DFT results

With G0W0@r²SCAN, with spin-orbit coupling where it matters, averaged at 300 K, over all directions, we obtain for ZnHfN2 (space group No. 156) (start: r²SCAN, carriers: holes) a direction-averaged hole mass from G0W0 of 0.62 m0.